Calculations on Ni_Mo defect in a free-standing 2H-MoS2 monolayer with rev-vdW-DF2 (remark: a lower bound, as the guest's own compounds aren't counted; not checked against measurements) yield a formation energy at q = 0 under molybdenum-rich conditions with face-centered cubic nickel as the Ni source of 4.57 eV and a formation energy at q = 0 under sulfur-rich conditions with face-centered cubic nickel as the Ni source of 1.90 eV.